Calculated properties

LAK gives ordered AlP0.75Sb0.25 (Cm, no. 8) (+3.6% shear strain between [010] and [001]) a strain energy Es of 4.909 meV per atom and a shear stress of 1.901 GPa. PET-OMAD-S+D3(BJ) (machine-learned potential) gives ordered In0.75Ga0.25Se0.75S0.25 (P3m1, no. 156) (+4.5% shear strain between [1-100] and [0001]) a strain energy Es of 2.109 meV per atom and a shear stress of 0.540 GPa. PET-OMAD-S+D3(BJ) (machine-learned potential) predicts that Ga2TeSe (P-3m1) (+1.2% biaxial strain in the (0001) plane) has a strain energy Es of 2.328 meV per atom and a ⟨σ∥⟩ (tension positive) of 1.191 GPa. Stillinger-Weber (force field) gives ordered Cd0.5Zn0.5S0.5Se0.5 (Pmm2, no. 25) (+2.25% biaxial strain in the (100) plane, other dimensions held) a strain energy Es of 11.75 meV per atom and a ⟨σ∥⟩ (tension positive) of 3.395 GPa. PET-OMat-S (machine-learned potential) gives Yb2RbTlS2Se2 (R3m, no. 160) (-3.6% biaxial strain in the (0001) plane) a strain energy Es of 20.87 meV per atom and a ⟨σ∥⟩ (tension positive) of -3.530 GPa. PET-OMat-S (machine-learned potential) gives ordered Sn0.75Ge0.25O2 (C2/m, no. 12) (+3% biaxial strain in the (001) plane, other dimensions held) a strain energy Es of 26.34 meV per atom and a ⟨σ∥⟩ (tension positive) of 11.04 GPa. MACE-MPA-0 (machine-learned potential) predicts that CdS (cadmium sulphide) (P6_3mc, no. 186) (-0.75% uniaxial strain along [0001]) has a strain energy Es of 0.290 meV per atom and an applied uniaxial stress (σ > 0 for tension) of -0.467 GPa. rev-vdW-DF2 gives SnPtS2Se2 (P3m1, no. 156) (+2.25% shear strain between [11-20] and [0001]) a strain energy Es of 0.504 meV per atom and a shear stress of 0.314 GPa. MACE-MPA-0 (machine-learned potential) gives HfGeSi4N8 (Pm, no. 6) (+2.25% uniaxial strain along [010], other dimensions held) a strain energy Es of 6.852 meV per atom and an applied uniaxial stress (σ > 0 for tension) of 7.971 GPa. PET-OMAD-S (machine-learned potential) predicts that ScTaB4 (Pmmm) (-1% biaxial strain in the (001) plane) has a strain energy Es of 3.209 meV per atom and a ⟨σ∥⟩ (tension positive) of -5.738 GPa. PBE+D3(BJ) gives PbGa4Te7 (P-3m1) (-4.5% biaxial strain in the (0001) plane, other dimensions held) (remark: doubtful) a strain energy Es of 45.06 meV per atom. rigid-ion Morse (force field) predicts that GeTi3O8 (P312, no. 149) (-4.5% uniaxial strain along [0001]) (remark: doubtful) has a strain energy Es of 15.83 meV per atom and an applied uniaxial stress (σ > 0 for tension) of -4.842 GPa. DFT-PBE gives matlockite-type SrFCl (P4/nmm, no. 129) (+2.4% biaxial strain in the (001) plane, other dimensions held) a strain energy Es of 7.276 meV per atom and a ⟨σ∥⟩ (tension positive) of 2.223 GPa. DFT-PBEsol gives GeTiO4 (P-3m1) (+2.25% uniaxial strain along [11-20], other dimensions held) a strain energy Es of 4.528 meV per atom and an applied uniaxial stress (σ > 0 for tension) of 2.956 GPa. PBE+D3 gives ordered Zn0.5Hg0.5Se0.5Te0.5 (Pmm2, no. 25) (+0.5% biaxial strain in the (100) plane) a strain energy Es of 0.257 meV per atom and a ⟨σ∥⟩ (tension positive) of 0.415 GPa. DFT-PBEsol gives zinc blende cadmium oxide (+1% biaxial strain in the (110) plane) a strain energy Es of 0.999 meV per atom and a ⟨σ∥⟩ (tension positive) of 1.103 GPa. PET-MAD-S 1.6 (machine-learned potential) gives RuGe2 (Cmce, no. 64) (-2% biaxial strain in the (001) plane) a strain energy Es of 6.577 meV per atom and a ⟨σ∥⟩ (tension positive) of -3.342 GPa. MACE-MPA-0 (machine-learned potential) predicts that MnO2 (manganese dioxide) (Pnnm, no. 58) (+3% uniaxial strain along [001], other dimensions held) has a strain energy Es of 8.663 meV per atom and an applied uniaxial stress (σ > 0 for tension) of 9.142 GPa. DFT-r2SCAN predicts that cubic double perovskite BYNO (-0.5% biaxial strain in the (111) plane) has a strain energy Es of 0.627 meV per atom and a ⟨σ∥⟩ (tension positive) of -1.319 GPa. MACE-MPA-0 (machine-learned potential) gives Zr4C3N (R-3m, no. 166) (+0.8% biaxial strain in the (10-10) plane) a strain energy Es of 2.937 meV per atom and a ⟨σ∥⟩ (tension positive) of 4.449 GPa. DFT-PBE gives Si2CGe (R3m, no. 160) (-0.8% biaxial strain in the (0001) plane) (remark: doubtful) a strain energy Es of 0.282 meV per atom. MACE-MPA-0 (machine-learned potential) predicts that ordered CoNiSi0.5Ge1.5 (Pm, no. 6) (-3% uniaxial strain along [010], other dimensions held) has a strain energy Es of 6.343 meV per atom and an applied uniaxial stress (σ > 0 for tension) of -5.368 GPa. MACE-MPA-0 (machine-learned potential) gives Zn6MoWN8 (Pm) (+1.5% biaxial strain in the (010) plane) a strain energy Es of 3.932 meV per atom and a ⟨σ∥⟩ (tension positive) of 3.303 GPa. DFT (LDA) predicts that ordered In0.5Ga0.5Sb (P3m1, no. 156) (-2% biaxial strain in the (10-10) plane) has a strain energy Es of 8.025 meV per atom and a ⟨σ∥⟩ (tension positive) of -2.111 GPa. PET-OMat-S (machine-learned potential) gives a 2D slab of PtSSe (+2% biaxial strain in its plane) a strain energy Es of 8.236 meV per atom and an average in-plane stress (tensile positive) of 1.631 N/m. DFT-PBEsol gives SrCaPbTiO6 (I-4, no. 82) (-1.5% biaxial strain in the (001) plane) a strain energy Es of 4.634 meV per atom and a ⟨σ∥⟩ (tension positive) of -3.991 GPa. GFN1-xTB (tight binding) predicts that zinc blende aluminum arsenide (+3% uniaxial strain along [001]) has a strain energy Es of 3.060 meV per atom and an applied uniaxial stress (σ > 0 for tension) of 1.585 GPa. MEAM (force field) gives Fe15Co (Pm-3m, no. 221) (+2% uniaxial strain along [001]) a strain energy Es of 1.722 meV per atom and an applied uniaxial stress (σ > 0 for tension) of 2.287 GPa. PET-MAD-S 1.6 (machine-learned potential) gives Hf3Zr3N4O6 (Cm) (+3% uniaxial strain along [010]) a strain energy Es of 7.700 meV per atom and an applied uniaxial stress (σ > 0 for tension) of 5.938 GPa. DFT-PBE predicts that a 2D slab of HfSnSe2S2 (+1.6% uniaxial strain in its plane, at right angles to a shortest lattice vector, other dimensions held) has a strain energy Es of 1.410 meV per atom and an in-plane uniaxial stress (+ tensile, − compressive) of 0.684 N/m. PET-MAD-S 1.6 (machine-learned potential) gives SnSi5C6 (P3m1) (-1.5% biaxial strain in the (10-10) plane) a strain energy Es of 7.764 meV per atom and a ⟨σ∥⟩ (tension positive) of -7.510 GPa. GFN1-xTB (tight binding) gives ordered In0.5Ga1.5O3 (R3, no. 146) (+1.5% biaxial strain in the (0001) plane) a strain energy Es of 3.989 meV per atom and a ⟨σ∥⟩ (tension positive) of 3.768 GPa.